Calculated properties

crystal & space group & case & method & thermopower at 300 K for electron doping of 10²⁰ cm⁻³ within the constant scattering time approximation [μV K⁻¹] & p-type Seebeck coefficient S (CRTA, p = 10²⁰ cm⁻³, T = 300 K) [μV K⁻¹] \\
\hline
tetragonal PbBiO2I & P4/mmm & temperature: 300, doping: 20 & a constant relaxation time in r2SCAN with spin-orbit coupling & -47 & 213 \\
K2AuAlAs2 & P42/m & temperature: 300, doping: 20 & a constant relaxation time in r2SCAN with spin-orbit coupling & -217 & 157 \\